r2SCAN+rVV10 run on a-SiO₂ terminated by OH at an areal density of 4.1 nm⁻², band of the Si-N stretch of N bonded to two C and Si (mixed with the skeletal bend at Si bonded to two C, N and O; skeletal bend at N bonded to two C and Si; one mode per cell) at the reacting site after the step O-H* + SiMe3(NC4H8) → O-SiMe2(NC4H8)* + CH4, supercell cross-section 1.5 nm² (remark: not checked against measurements; one small patch, and a learned potential made the glass; the product may have lower forms; less sure, as it couples to atoms that were held) finished: IR intensity per cell from the dynamic dipole normal to the surface = 6.0 km/mol